{"compound": "AgPt6W", "space_group": "P4/mmm, tetragonal", "system": "neutral V_Pt center (next to 8 Pt and 4 W), 32-atom supercell", "method": "LAK", "mean density of states in a window of roughly ±0.4 eV centred on EF [states/eV per atom]": 0.625}
{"compound": "YbHg3", "space_group": "P63/mmc", "system": "(0001) surface, 9.9 Å film", "method": "DFT-PBEsol", "mean density of states in a window of roughly ±0.2 eV centred on EF [states/eV per atom]": 0.508}
{"compound": "Pt3RhZr2Si4", "space_group": "P-4m2, tetragonal", "system": "Sc_Zr center, 1 out of 8", "method": "DFT-HSE06", "mean density of states in a window of roughly ±0.4 eV centred on EF [states/eV per atom]": 0.178}
{"compound": "Ti7PtC5", "space_group": "Cm", "system": "close pair", "method": "r2SCAN+SOC", "mean density of states in a window of roughly ±0.4 eV centred on EF [states/eV per atom]": 0.499}